First-principles data

When the reaction Ru(tmm)(CO)3 → Ru(tmm)(CO)2* + CO* (Ru(tmm)(CO)3 = tricarbonyl(trimethylenemethane)ruthenium) at a full inhibitor layer of acetylacetone (enol) (bound by Hacac → C5H7O2* + ½ H2; 3.3 per nm²) on clean Mo(110) surface (in-plane cell area 1.54 nm², pressure of the gas 10 Pa) is calculated with transition-state theory on r²SCAN+rVV10 (remark: not checked against measurements; a higher saddle may lie on the way; an unconfirmed saddle; with estimated vibrations), the Arrhenius activation energy of the reaction from the adsorbed state at 250 °C is 2.66 eV, the log10 of the prefactor of the reaction from the adsorbed state in s⁻¹ at 250 °C is 10.8, the log10 of the forward rate constant from the adsorbed state (s⁻¹) at 250 °C is -14.8, the base-10 logarithm of the reverse rate coefficient in s⁻¹ at 250 °C is -7.5 and the log10 of the reactive uptake coefficient at 250 °C is -28.2.